Relaxed structures from a DFT study of these cases:
- tris(acetylacetonato)rhodium adsorbed on bare Ru(0001)
- the reaction Rh(acac)3 → Rh(acac)2* + acac* (Rh(acac)3 = tris(acetylacetonato)rhodium) on bare Ru(0001)
- the reaction Rh(acac)3 → C15H20O6Rh* + H* (by C-H scission; Rh(acac)3 = tris(acetylacetonato)rhodium) on bare Ru(0001)

They can include metastable forms and reference structures, such as a clean host or a free molecule. Learned potentials proposed many of the starting structures, and made any amorphous part.

A slab (C15H21O6RhRu100), relaxed in r2SCAN+rVV10 with the first 50 atoms held:
143
Lattice="13.485 0 0 -6.7425 11.6784 0 0 0 30" pbc="T T F"
Ru 0 1.557 6
Ru 2.697 1.557 6
Ru 5.394 1.557 6
Ru 8.091 1.557 6
Ru 10.788 1.557 6
Ru -1.348 3.893 6
Ru 1.348 3.893 6
Ru 4.045 3.893 6
Ru 6.742 3.893 6
Ru 9.44 3.893 6
Ru -2.697 6.228 6
Ru 0 6.228 6
Ru 2.697 6.228 6
Ru 5.394 6.228 6
Ru 8.091 6.228 6
Ru -4.045 8.564 6
Ru -1.348 8.564 6
Ru 1.348 8.564 6
Ru 4.045 8.564 6
Ru 6.742 8.564 6
Ru -5.394 10.9 6
Ru -2.697 10.9 6
Ru 0 10.9 6
Ru 2.697 10.9 6
Ru 5.394 10.9 6
Ru 1.348 0.779 8.126
Ru 4.045 0.779 8.126
Ru 6.742 0.779 8.126
Ru 9.44 0.779 8.126
Ru 12.136 0.779 8.126
Ru 0 3.114 8.126
Ru 2.697 3.114 8.126
Ru 5.394 3.114 8.126
Ru 8.091 3.114 8.126
Ru 10.788 3.114 8.126
Ru -1.348 5.45 8.126
Ru 1.348 5.45 8.126
Ru 4.045 5.45 8.126
Ru 6.742 5.45 8.126
Ru 9.44 5.45 8.126
Ru -2.697 7.786 8.126
Ru 0 7.786 8.126
Ru 2.697 7.786 8.126
Ru 5.394 7.786 8.126
Ru 8.091 7.786 8.126
Ru -4.045 10.121 8.126
Ru -1.348 10.121 8.126
Ru 1.348 10.121 8.126
Ru 4.045 10.121 8.126
Ru 6.742 10.121 8.126
Ru 8.083 1.549 10.249
Ru 10.802 1.541 10.229
Ru 0 1.554 10.244
Ru 2.69 1.562 10.246
Ru -1.332 3.902 10.246
Ru 1.351 3.899 10.249
Ru 4.045 3.897 10.249
Ru 6.731 3.902 10.25
Ru 9.418 3.9 10.214
Ru -2.676 6.237 10.25
Ru 8.064 6.24 10.243
Ru -5.396 10.905 10.247
Ru -0.008 10.902 10.248
Ru 5.393 10.911 10.243
Ru 5.39 1.558 10.255
Ru 0.003 6.23 10.265
Ru 2.703 6.236 10.268
Ru 5.409 6.22 10.268
Ru -4.046 8.57 10.26
Ru -1.349 8.567 10.258
Ru 1.341 8.567 10.254
Ru 4.047 8.561 10.261
Ru 6.732 8.569 10.255
Ru -2.697 10.902 10.252
Ru 2.695 10.894 10.26
Ru 10.728 3.087 12.218
Ru 9.447 5.461 12.219
Ru 1.367 0.755 12.298
Ru 4.034 0.784 12.301
Ru 6.732 0.772 12.3
Ru 9.412 0.754 12.285
Ru 2.721 3.108 12.295
Ru 5.366 3.096 12.299
Ru 8.048 3.074 12.265
Ru 1.396 5.473 12.301
Ru 4.04 5.455 12.303
Ru -2.661 7.827 12.289
Ru 0.004 7.8 12.305
Ru 2.698 7.808 12.308
Ru 5.361 7.806 12.301
Ru 8.066 7.847 12.312
Ru -4.039 10.144 12.298
Ru -1.357 10.126 12.31
Ru 1.332 10.116 12.304
Ru 4.044 10.101 12.299
Ru 6.732 10.155 12.293
Ru 12.119 0.832 12.385
Ru 0.019 3.154 12.388
Ru -1.362 5.439 12.365
Ru 6.773 5.421 12.525
O 10.54 2.594 14.217
O 9.319 5.557 14.228
H 8.324 8.097 14.33
C 11.664 1.75 14.362
C 7.999 5.904 14.389
C -0.557 2.475 14.487
C -0.347 3.892 14.484
O -1.368 4.823 14.483
C 7.077 4.863 14.728
H 1.182 5.396 14.779
H 0.258 1.894 14.911
H 6.049 5.166 14.933
C 7.834 7.292 14.941
H 10.527 0.036 14.999
H 6.788 7.551 15.096
H 1.708 3.739 15.159
C 0.866 4.431 15.203
C 11.413 0.596 15.309
H 5.436 2.914 15.312
H 5.519 11.587 15.305
Rh 10.366 4.266 15.414
H 6.701 1.692 15.536
C 7.448 3.683 15.47
C 6.376 2.694 15.821
H 8.394 7.35 15.883
O 8.576 3.469 16.002
H 11.253 0.974 16.323
H 0.6 4.628 16.25
O -3.196 5.917 16.559
O 11.393 3.21 16.757
H 6.227 2.699 16.905
H -2.286 8.149 17.511
C -2.525 6.042 17.63
C -1.605 3.729 17.814
H 0.086 2.459 18.025
C -1.758 5.047 18.249
C -2.607 7.409 18.247
H -3.646 7.632 18.497
C -0.775 2.771 18.621
H 12.126 1.875 18.833
H -1.996 7.495 19.142
H -1.252 5.319 19.164
H -0.428 3.211 19.553

A slab (C15H21O6RhRu100), relaxed in r2SCAN+rVV10 with the first 50 atoms held:
143
Lattice="13.485 0 0 -6.7425 11.6784 0 0 0 30" pbc="T T F"
Ru 0 1.557 6
Ru 2.697 1.557 6
Ru 5.394 1.557 6
Ru 8.091 1.557 6
Ru 10.788 1.557 6
Ru -1.348 3.893 6
Ru 1.348 3.893 6
Ru 4.045 3.893 6
Ru 6.742 3.893 6
Ru 9.44 3.893 6
Ru -2.697 6.228 6
Ru 0 6.228 6
Ru 2.697 6.228 6
Ru 5.394 6.228 6
Ru 8.091 6.228 6
Ru -4.045 8.564 6
Ru -1.348 8.564 6
Ru 1.348 8.564 6
Ru 4.045 8.564 6
Ru 6.742 8.564 6
Ru -5.394 10.9 6
Ru -2.697 10.9 6
Ru 0 10.9 6
Ru 2.697 10.9 6
Ru 5.394 10.9 6
Ru 1.348 0.779 8.126
Ru 4.045 0.779 8.126
Ru 6.742 0.779 8.126
Ru 9.44 0.779 8.126
Ru 12.136 0.779 8.126
Ru 0 3.114 8.126
Ru 2.697 3.114 8.126
Ru 5.394 3.114 8.126
Ru 8.091 3.114 8.126
Ru 10.788 3.114 8.126
Ru -1.348 5.45 8.126
Ru 1.348 5.45 8.126
Ru 4.045 5.45 8.126
Ru 6.742 5.45 8.126
Ru 9.44 5.45 8.126
Ru -2.697 7.786 8.126
Ru 0 7.786 8.126
Ru 2.697 7.786 8.126
Ru 5.394 7.786 8.126
Ru 8.091 7.786 8.126
Ru -4.045 10.121 8.126
Ru -1.348 10.121 8.126
Ru 1.348 10.121 8.126
Ru 4.045 10.121 8.126
Ru 6.742 10.121 8.126
Ru 2.698 1.554 10.247
Ru 8.088 1.558 10.228
Ru 10.785 1.554 10.245
Ru 9.438 3.871 10.235
Ru -2.684 6.223 10.248
Ru 8.071 6.235 10.222
Ru -4.055 8.575 10.24
Ru -1.334 8.574 10.236
Ru 6.734 8.567 10.246
Ru -5.385 10.903 10.239
Ru -2.705 10.899 10.249
Ru 0.001 1.558 10.252
Ru 5.399 1.557 10.253
Ru -1.337 3.892 10.254
Ru 1.35 3.892 10.263
Ru 4.046 3.892 10.256
Ru 6.749 3.881 10.259
Ru -0.004 6.225 10.263
Ru 2.686 6.224 10.258
Ru 5.38 6.228 10.26
Ru 1.348 8.563 10.259
Ru 4.038 8.565 10.25
Ru 0.006 10.903 10.26
Ru 2.695 10.892 10.26
Ru 5.391 10.903 10.272
Ru 9.371 5.472 12.233
Ru 9.44 0.748 12.29
Ru 1.364 0.776 12.297
Ru 4.043 0.79 12.305
Ru 6.747 0.787 12.302
Ru 12.143 0.762 12.295
Ru 0.046 3.084 12.311
Ru 2.714 3.109 12.305
Ru 5.379 3.1 12.303
Ru 4.022 5.445 12.307
Ru 1.361 5.456 12.306
Ru 6.701 5.476 12.287
Ru -2.702 7.793 12.259
Ru 0.021 7.802 12.298
Ru 2.683 7.785 12.308
Ru 5.352 7.779 12.299
Ru 8.005 7.816 12.322
Ru 1.345 10.115 12.308
Ru 4.036 10.129 12.308
Ru 6.709 10.127 12.305
Ru -1.304 10.152 12.293
Ru 10.814 3.086 12.37
Ru 8.11 3.157 12.377
Ru -1.366 5.447 12.357
Ru -3.994 10.099 12.37
O 8.845 5.277 14.231
O -3.042 7.957 14.235
C -3.871 9.098 14.323
C 8.732 3.876 14.366
O -1.889 5.141 14.446
C 8.167 8.712 14.38
H 7.504 9.603 14.399
C 10.035 3.205 14.475
C -2.145 3.787 14.467
H -0.043 3.258 14.626
H 9.992 2.203 14.893
H 12.316 1.954 15.098
C -1.013 3.033 15.111
H 6.705 3.923 15.08
H 5.676 8.503 15.21
H -2.329 10.285 15.25
H 7.537 2.393 15.372
C 7.662 3.477 15.36
Rh -3.314 6.296 15.41
C 7.719 7.837 15.443
C -3.378 10.027 15.414
H -3.966 10.946 15.428
H 5.881 6.797 15.66
C 6.266 7.808 15.81
H -0.898 3.381 16.147
O 8.476 7.126 16.162
H 7.938 3.823 16.361
H -3.462 9.527 16.388
O -1.934 7.284 16.475
O 9.997 4.818 16.752
H 6.162 8.045 16.871
H 0.591 7.58 17.298
C -1.366 6.794 17.498
C -2.724 4.718 17.768
H 10.485 2.615 17.971
C -0.228 7.622 18.021
C -1.703 5.593 18.139
H -0.538 8.665 18.092
C 10.481 3.503 18.607
H 9.479 3.586 19.034
H -1.131 5.33 19.017
H 0.128 7.272 18.986
H 11.203 3.382 19.411

A slab (C15H21O6RhRu100), relaxed in r2SCAN+rVV10 with the first 50 atoms held:
143
Lattice="13.485 0 0 -6.7425 11.6784 0 0 0 30" pbc="T T F"
Ru 0 1.557 6
Ru 2.697 1.557 6
Ru 5.394 1.557 6
Ru 8.091 1.557 6
Ru 10.788 1.557 6
Ru -1.348 3.893 6
Ru 1.348 3.893 6
Ru 4.045 3.893 6
Ru 6.742 3.893 6
Ru 9.44 3.893 6
Ru -2.697 6.228 6
Ru 0 6.228 6
Ru 2.697 6.228 6
Ru 5.394 6.228 6
Ru 8.091 6.228 6
Ru -4.045 8.564 6
Ru -1.348 8.564 6
Ru 1.348 8.564 6
Ru 4.045 8.564 6
Ru 6.742 8.564 6
Ru -5.394 10.9 6
Ru -2.697 10.9 6
Ru 0 10.9 6
Ru 2.697 10.9 6
Ru 5.394 10.9 6
Ru 1.348 0.779 8.126
Ru 4.045 0.779 8.126
Ru 6.742 0.779 8.126
Ru 9.44 0.779 8.126
Ru 12.136 0.779 8.126
Ru 0 3.114 8.126
Ru 2.697 3.114 8.126
Ru 5.394 3.114 8.126
Ru 8.091 3.114 8.126
Ru 10.788 3.114 8.126
Ru -1.348 5.45 8.126
Ru 1.348 5.45 8.126
Ru 4.045 5.45 8.126
Ru 6.742 5.45 8.126
Ru 9.44 5.45 8.126
Ru -2.697 7.786 8.126
Ru 0 7.786 8.126
Ru 2.697 7.786 8.126
Ru 5.394 7.786 8.126
Ru 8.091 7.786 8.126
Ru -4.045 10.121 8.126
Ru -1.348 10.121 8.126
Ru 1.348 10.121 8.126
Ru 4.045 10.121 8.126
Ru 6.742 10.121 8.126
Ru 10.786 1.548 10.239
Ru 2.683 1.562 10.25
Ru 8.088 1.554 10.247
Ru 9.421 3.894 10.232
Ru -2.688 6.235 10.244
Ru 8.077 6.233 10.25
Ru 1.346 8.569 10.243
Ru -5.395 10.908 10.24
Ru -0.005 10.899 10.249
Ru 2.693 10.899 10.246
Ru 0 1.57 10.265
Ru 5.39 1.558 10.253
Ru -1.336 3.894 10.252
Ru 1.335 3.886 10.257
Ru 4.039 3.894 10.252
Ru 6.737 3.901 10.259
Ru 0.005 6.226 10.251
Ru 2.7 6.227 10.266
Ru 5.411 6.219 10.267
Ru -4.047 8.571 10.252
Ru -1.351 8.572 10.253
Ru 4.043 8.56 10.257
Ru 6.736 8.565 10.253
Ru -2.696 10.901 10.25
Ru 5.395 10.896 10.255
Ru 12.135 0.739 12.314
Ru 1.39 0.765 12.3
Ru 4.039 0.781 12.3
Ru 6.738 0.771 12.297
Ru 9.4 0.752 12.281
Ru 2.709 3.109 12.305
Ru 5.364 3.094 12.299
Ru 8.063 3.056 12.281
Ru 10.754 3.113 12.259
Ru -1.335 5.516 12.285
Ru 1.379 5.469 12.301
Ru 4.03 5.454 12.303
Ru 9.46 5.456 12.26
Ru -2.65 7.819 12.286
Ru -0.001 7.792 12.295
Ru 2.688 7.791 12.303
Ru 5.354 7.809 12.297
Ru 8.081 7.838 12.314
Ru -1.357 10.126 12.307
Ru 1.348 10.125 12.301
Ru 4.038 10.092 12.294
Ru 6.741 10.12 12.283
Ru -4.046 10.156 12.295
Ru -0.044 3.159 12.49
Ru 6.764 5.424 12.511
H 11.842 0.322 14.222
O 10.874 2.942 14.31
O 9.28 5.601 14.303
H 8.339 8.184 14.266
C -1.305 2.535 14.398
C 7.964 5.988 14.402
C -0.278 3.484 14.714
C 6.965 5.016 14.73
C 12.315 1.12 14.873
C 7.823 7.399 14.894
H 0.695 3.075 14.981
H 5.98 5.396 14.993
H 6.784 7.69 15.036
H -0.135 0.842 15.062
H 5.163 3.12 15.07
H 1.582 5.331 15.057
C -0.507 4.803 15.23
C 7.231 3.71 15.265
H 6.302 1.79 15.397
H 0.48 6.693 15.385
C 6.067 2.833 15.612
O 8.363 3.263 15.629
Rh 10.102 4.289 15.621
O -1.631 5.299 15.557
C 0.681 5.642 15.593
H 11.711 1.018 15.782
H 8.382 7.483 15.833
H 5.884 2.922 16.689
H 0.851 5.537 16.671
O 10.886 3.03 16.958
O 9.362 5.57 16.962
C 10.772 3.225 18.211
C 9.5 5.385 18.213
H -1.056 2.001 18.75
C 10.142 4.307 18.834
H 7.861 6.629 18.762
H 10.867 1.205 18.858
H -4.053 7.408 18.862
C 11.39 2.144 19.05
C 8.9 6.474 19.056
H 10.151 4.311 19.914
H 11.344 2.369 20.113
H 8.949 6.249 20.119

A slab (C15H21O6RhRu100), relaxed in r2SCAN+rVV10 with the first 50 atoms held:
143
Lattice="13.485 0 0 -6.7425 11.6784 0 0 0 30" pbc="T T F"
Ru 0 1.557 6
Ru 2.697 1.557 6
Ru 5.394 1.557 6
Ru 8.091 1.557 6
Ru 10.788 1.557 6
Ru -1.348 3.893 6
Ru 1.348 3.893 6
Ru 4.045 3.893 6
Ru 6.742 3.893 6
Ru 9.44 3.893 6
Ru -2.697 6.228 6
Ru 0 6.228 6
Ru 2.697 6.228 6
Ru 5.394 6.228 6
Ru 8.091 6.228 6
Ru -4.045 8.564 6
Ru -1.348 8.564 6
Ru 1.348 8.564 6
Ru 4.045 8.564 6
Ru 6.742 8.564 6
Ru -5.394 10.9 6
Ru -2.697 10.9 6
Ru 0 10.9 6
Ru 2.697 10.9 6
Ru 5.394 10.9 6
Ru 1.348 0.779 8.126
Ru 4.045 0.779 8.126
Ru 6.742 0.779 8.126
Ru 9.44 0.779 8.126
Ru 12.136 0.779 8.126
Ru 0 3.114 8.126
Ru 2.697 3.114 8.126
Ru 5.394 3.114 8.126
Ru 8.091 3.114 8.126
Ru 10.788 3.114 8.126
Ru -1.348 5.45 8.126
Ru 1.348 5.45 8.126
Ru 4.045 5.45 8.126
Ru 6.742 5.45 8.126
Ru 9.44 5.45 8.126
Ru -2.697 7.786 8.126
Ru 0 7.786 8.126
Ru 2.697 7.786 8.126
Ru 5.394 7.786 8.126
Ru 8.091 7.786 8.126
Ru -4.045 10.121 8.126
Ru -1.348 10.121 8.126
Ru 1.348 10.121 8.126
Ru 4.045 10.121 8.126
Ru 6.742 10.121 8.126
Ru 5.392 1.564 10.249
Ru -1.345 3.888 10.224
Ru 4.052 3.889 10.246
Ru 6.737 3.892 10.249
Ru -2.695 6.218 10.234
Ru -0.01 6.222 10.248
Ru 5.391 6.229 10.248
Ru -4.064 8.577 10.244
Ru -1.342 8.562 10.244
Ru 1.361 8.573 10.242
Ru 0.01 10.905 10.244
Ru 5.394 10.897 10.248
Ru 0 1.558 10.26
Ru 2.702 1.554 10.255
Ru 8.098 1.562 10.257
Ru 10.788 1.552 10.253
Ru 1.351 3.892 10.266
Ru 9.44 3.893 10.256
Ru 2.695 6.232 10.251
Ru 8.084 6.233 10.255
Ru 4.047 8.559 10.253
Ru 6.748 8.563 10.254
Ru -5.388 10.909 10.256
Ru -2.712 10.895 10.272
Ru 2.7 10.904 10.25
Ru 1.313 0.811 12.302
Ru 6.785 0.812 12.311
Ru 9.461 0.782 12.298
Ru 12.117 0.78 12.295
Ru -0.001 3.119 12.294
Ru 2.705 3.14 12.302
Ru 8.101 3.136 12.295
Ru 10.79 3.112 12.293
Ru 5.382 3.161 12.296
Ru 1.353 5.422 12.302
Ru 4.044 5.448 12.303
Ru 6.73 5.444 12.304
Ru 9.411 5.423 12.288
Ru -2.697 7.764 12.262
Ru 0.052 7.77 12.328
Ru 2.732 7.803 12.294
Ru 5.394 7.78 12.306
Ru 8.05 7.765 12.295
Ru -1.318 10.109 12.272
Ru 1.392 10.128 12.286
Ru 4.048 10.124 12.303
Ru 6.702 10.109 12.288
Ru 4.061 0.772 12.39
Ru -1.386 5.484 12.361
Ru -4.103 10.111 12.464
C -1.47 6.417 14.326
O -2.437 7.454 14.256
O -1.313 10.343 14.326
H 7.116 0.815 14.383
H 0.674 6.151 14.433
C -0.075 6.967 14.418
C -1.671 11.661 14.402
C 3.714 0.378 14.522
C -4.173 11.145 14.476
O -4.017 9.805 14.583
H 1.013 0.97 14.775
C 6.163 0.833 14.973
H 3.528 1.34 14.992
H -6.263 10.96 14.977
H 5.859 1.87 15.104
C -5.434 11.652 15.132
H 2.385 7.43 15.213
H -2.857 5.043 15.251
H -1.156 4.558 15.366
C -1.839 5.409 15.4
C 0.288 7.885 15.468
Rh -2.356 9.045 15.501
H 2.017 9.111 15.646
C 1.735 8.069 15.814
H 6.459 0.391 15.932
H 1.497 0.055 16.212
O -0.525 8.529 16.193
H -1.781 5.88 16.39
O -3.446 7.831 16.646
O -2.35 10.56 16.831
H 1.878 7.855 16.876
H 7.732 7.003 17.61
C -4.025 8.23 17.704
C -3.061 10.533 17.888
H 3.473 0.963 18.098
C 8.543 7.209 18.312
C -3.879 9.484 18.315
H 9.086 6.274 18.454
C 3.77 0.109 18.71
H 4.809 0.272 19.002
H -4.437 9.645 19.226
H 8.126 7.541 19.26
H 3.147 0.066 19.6

A slab (C15H21O6RhRu100), relaxed in r2SCAN+rVV10 with the first 50 atoms held:
143
Lattice="13.485 0 0 -6.7425 11.6784 0 0 0 30" pbc="T T F"
Ru 0 1.557 6
Ru 2.697 1.557 6
Ru 5.394 1.557 6
Ru 8.091 1.557 6
Ru 10.788 1.557 6
Ru -1.348 3.893 6
Ru 1.348 3.893 6
Ru 4.045 3.893 6
Ru 6.742 3.893 6
Ru 9.44 3.893 6
Ru -2.697 6.228 6
Ru 0 6.228 6
Ru 2.697 6.228 6
Ru 5.394 6.228 6
Ru 8.091 6.228 6
Ru -4.045 8.564 6
Ru -1.348 8.564 6
Ru 1.348 8.564 6
Ru 4.045 8.564 6
Ru 6.742 8.564 6
Ru -5.394 10.9 6
Ru -2.697 10.9 6
Ru 0 10.9 6
Ru 2.697 10.9 6
Ru 5.394 10.9 6
Ru 1.348 0.779 8.126
Ru 4.045 0.779 8.126
Ru 6.742 0.779 8.126
Ru 9.44 0.779 8.126
Ru 12.136 0.779 8.126
Ru 0 3.114 8.126
Ru 2.697 3.114 8.126
Ru 5.394 3.114 8.126
Ru 8.091 3.114 8.126
Ru 10.788 3.114 8.126
Ru -1.348 5.45 8.126
Ru 1.348 5.45 8.126
Ru 4.045 5.45 8.126
Ru 6.742 5.45 8.126
Ru 9.44 5.45 8.126
Ru -2.697 7.786 8.126
Ru 0 7.786 8.126
Ru 2.697 7.786 8.126
Ru 5.394 7.786 8.126
Ru 8.091 7.786 8.126
Ru -4.045 10.121 8.126
Ru -1.348 10.121 8.126
Ru 1.348 10.121 8.126
Ru 4.045 10.121 8.126
Ru 6.742 10.121 8.126
Ru -0.007 1.556 10.24
Ru 8.08 1.562 10.236
Ru 10.798 1.563 10.231
Ru 4.046 3.896 10.246
Ru 6.745 3.892 10.247
Ru 9.436 3.889 10.247
Ru 8.094 6.232 10.248
Ru -4.046 8.561 10.248
Ru 2.691 10.899 10.248
Ru 5.398 10.915 10.243
Ru 2.697 1.557 10.254
Ru 5.382 1.554 10.257
Ru -1.346 3.893 10.251
Ru 1.344 3.886 10.257
Ru -2.698 6.23 10.251
Ru -0.004 6.231 10.261
Ru 2.695 6.226 10.258
Ru 5.394 6.225 10.251
Ru 4.04 8.548 10.254
Ru -1.348 8.563 10.259
Ru 1.343 8.566 10.271
Ru 6.746 8.558 10.252
Ru -5.393 10.899 10.257
Ru -2.696 10.895 10.253
Ru 0 10.895 10.264
Ru 1.355 0.779 12.296
Ru 4.019 0.779 12.303
Ru 6.699 0.805 12.293
Ru 9.385 0.803 12.345
Ru -0.025 3.094 12.299
Ru 2.706 3.081 12.291
Ru 5.381 3.128 12.298
Ru 10.803 3.147 12.295
Ru 8.082 3.154 12.286
Ru 1.333 5.421 12.323
Ru 4.094 5.429 12.283
Ru 6.75 5.446 12.306
Ru 9.441 5.444 12.301
Ru -1.374 5.45 12.3
Ru 5.429 7.748 12.282
Ru -2.698 7.783 12.308
Ru -0.055 7.799 12.296
Ru 2.702 7.776 12.333
Ru 8.089 7.78 12.306
Ru -4.037 10.115 12.304
Ru -1.37 10.115 12.304
Ru 4.095 10.099 12.27
Ru 6.782 10.113 12.29
Ru 12.095 0.751 12.385
Ru 1.359 10.134 12.359
H 2.128 4.965 14.114
O 4.49 10.308 14.316
C 11.434 0.024 14.378
C 8.838 0.279 14.403
C 10.181 0.784 14.442
O 1.78 10.608 14.443
O 2.702 7.827 14.511
H 6.757 0.898 14.595
H 0.792 6.164 14.573
H 10.28 1.79 14.841
C 1.728 5.688 14.898
H 7.942 2.163 15.012
C 7.746 1.09 15.055
H 6.724 11.579 15.074
C 2.746 6.721 15.216
C 12.535 0.4 15.347
H -0.774 1.478 15.33
Rh 3.07 9.544 15.586
H 1.523 5.03 15.742
H 7.637 0.773 16.101
C 3.677 6.464 16.201
H 12.253 0.093 16.359
H 3.712 5.451 16.578
H 6.597 6.682 16.745
C 4.606 7.379 16.742
O 4.505 8.638 16.669
O 1.567 8.772 16.674
O 3.324 11.102 16.801
C 5.803 6.86 17.476
H -0.982 8.789 17.518
C 1.055 9.356 17.676
C 2.596 11.313 17.826
H 9.677 1.733 17.913
H 5.59 5.913 17.97
H 6.157 7.598 18.193
C -0.162 8.675 18.232
H 0.031 7.606 18.331
C 1.518 10.542 18.263
C 9.725 0.872 18.584
H 10.761 0.783 18.915
H 0.988 10.896 19.136
H -0.466 9.088 19.191
H 9.083 1.046 19.444

A slab (C15H21O6RhRu100), relaxed in r2SCAN+rVV10 with the first 50 atoms held:
143
Lattice="13.485 0 0 -6.7425 11.6784 0 0 0 30" pbc="T T F"
Ru 0 1.557 6
Ru 2.697 1.557 6
Ru 5.394 1.557 6
Ru 8.091 1.557 6
Ru 10.788 1.557 6
Ru -1.348 3.893 6
Ru 1.348 3.893 6
Ru 4.045 3.893 6
Ru 6.742 3.893 6
Ru 9.44 3.893 6
Ru -2.697 6.228 6
Ru 0 6.228 6
Ru 2.697 6.228 6
Ru 5.394 6.228 6
Ru 8.091 6.228 6
Ru -4.045 8.564 6
Ru -1.348 8.564 6
Ru 1.348 8.564 6
Ru 4.045 8.564 6
Ru 6.742 8.564 6
Ru -5.394 10.9 6
Ru -2.697 10.9 6
Ru 0 10.9 6
Ru 2.697 10.9 6
Ru 5.394 10.9 6
Ru 1.348 0.779 8.126
Ru 4.045 0.779 8.126
Ru 6.742 0.779 8.126
Ru 9.44 0.779 8.126
Ru 12.136 0.779 8.126
Ru 0 3.114 8.126
Ru 2.697 3.114 8.126
Ru 5.394 3.114 8.126
Ru 8.091 3.114 8.126
Ru 10.788 3.114 8.126
Ru -1.348 5.45 8.126
Ru 1.348 5.45 8.126
Ru 4.045 5.45 8.126
Ru 6.742 5.45 8.126
Ru 9.44 5.45 8.126
Ru -2.697 7.786 8.126
Ru 0 7.786 8.126
Ru 2.697 7.786 8.126
Ru 5.394 7.786 8.126
Ru 8.091 7.786 8.126
Ru -4.045 10.121 8.126
Ru -1.348 10.121 8.126
Ru 1.348 10.121 8.126
Ru 4.045 10.121 8.126
Ru 6.742 10.121 8.126
Ru 5.392 1.526 10.232
Ru 4.026 3.896 10.243
Ru 6.749 3.914 10.214
Ru 5.384 6.23 10.244
Ru 8.101 6.233 10.226
Ru 4.045 8.56 10.247
Ru 6.738 8.56 10.246
Ru -5.393 10.895 10.25
Ru -0.001 10.891 10.246
Ru 5.39 10.901 10.248
Ru -0.006 1.552 10.256
Ru 2.691 1.552 10.263
Ru 8.099 1.562 10.261
Ru 10.787 1.553 10.259
Ru -1.354 3.889 10.251
Ru 1.344 3.9 10.259
Ru 9.441 3.895 10.267
Ru -2.69 6.23 10.262
Ru -0.002 6.228 10.261
Ru 2.693 6.226 10.25
Ru -4.041 8.57 10.257
Ru -1.349 8.573 10.256
Ru 1.349 8.558 10.255
Ru -2.7 10.898 10.254
Ru 2.696 10.898 10.257
Ru 5.437 3.107 12.21
Ru 6.78 0.748 12.292
Ru 1.289 0.793 12.293
Ru 9.473 0.781 12.298
Ru 12.129 0.768 12.308
Ru -0.012 3.121 12.302
Ru 2.642 3.124 12.291
Ru 8.067 3.13 12.321
Ru 10.786 3.112 12.305
Ru -1.349 5.442 12.309
Ru 1.337 5.46 12.309
Ru 6.733 5.465 12.315
Ru 9.469 5.466 12.301
Ru -2.701 7.761 12.3
Ru 0 7.758 12.297
Ru 2.704 7.782 12.297
Ru 5.402 7.817 12.294
Ru 8.089 7.789 12.288
Ru -4.075 10.085 12.297
Ru 1.393 10.074 12.297
Ru 4.05 10.119 12.302
Ru 6.72 10.109 12.295
Ru 3.965 0.817 12.403
Ru 4.053 5.398 12.396
Ru -1.329 10.111 12.457
O 6.443 3.318 14.049
C 6.337 4.745 14.28
O 6.727 0.469 14.392
O 4.104 1.31 14.421
C -2.963 11.669 14.418
C 4.906 5.132 14.512
C -1.925 10.635 14.527
C -0.523 10.867 14.481
H 4.779 6.212 14.65
H 1.706 0.433 14.831
H 1.419 9.952 14.769
H -4.65 10.374 14.87
H -2.243 9.722 15.022
H 8.325 4.874 15.117
C -4.272 11.375 15.103
H 0.046 8.921 15.228
C 0.413 9.947 15.216
C 7.315 5.234 15.326
H 7.327 6.325 15.318
Rh 5.762 1.963 15.412
C 4.149 4.446 15.524
H 2.655 6.003 15.523
H 2.032 4.353 15.643
C 2.835 5.023 15.964
O 4.503 3.398 16.144
H 0.53 10.316 16.244
H -4.103 11.445 16.185
H 7.021 4.888 16.325
O 7.426 2.457 16.379
O 5.112 0.68 16.816
H 2.807 5.073 17.054
H 9.895 1.961 17.209
C 7.789 1.882 17.452
C 5.804 0.409 17.852
C 9.149 2.301 17.931
H 9.205 3.39 17.958
C 7.058 0.931 18.179
H -1.761 10.157 18.207
C -1.584 11.081 18.763
H 9.385 1.893 18.911
H 7.513 0.564 19.087
H -2.558 11.456 19.08
H -0.976 10.866 19.638
